Computed values

## AsCuMg (P4/nmm)
r2SCAN results
net magnetic moment: 0.00 μB per atom

## CrSbO₄ (chromium antimonate) (P-42₁m)
r2SCAN+U results
net magnetic moment: 0.00 μB per atom

## Zn3Fe3O8 (C2/m)
r2SCAN+U results
remark: the magnetic order is undecided
net magnetic moment: 0.00 μB per atom

## CdNa₂S₄Si (I-4)
HSEsol results
net magnetic moment: 0.00 μB per atom

## BaCaH2(NH2)2 (Pm)
r2SCAN results
net magnetic moment: 0.00 μB per atom

## Rb2PdS3 (P21/m)
optB86b-vdW results
net magnetic moment: 0.00 μB per atom

## K2C2O5 (C2)
r2SCAN results
net magnetic moment: 0.00 μB per atom

## Cl₂S₂V (C2/m)
PBE results
net magnetic moment: 0.00 μB per atom

## Fe₆HfSc₂ (I4₁/amd)
r2SCAN results
net magnetic moment: 1.15 μB per atom

## MnNi (Pnma)
r2SCAN results
net magnetic moment: 0.00 μB per atom

## OsTa₃ (Fm-3m)
r2SCAN results
net magnetic moment: 0.00 μB per atom

## ordered Mg₂.₅Cd₀.₅Bi₂ (R3m)
r2SCAN results
net magnetic moment: 0.00 μB per atom

## YAuSn (R3m)
r2SCAN+rVV10 results
net magnetic moment: 0.00 μB per atom

## PbCl₂·2H₂O (P2₁)
r2SCAN+rVV10 results
net magnetic moment: 0.00 μB per atom

## CoCu₄O₅ (C2/c)
r2SCAN+U results
net magnetic moment: 0.00 μB per atom

## As₂CaRh₂ (P3₂21)
PBEsol results
net magnetic moment: 0.00 μB per atom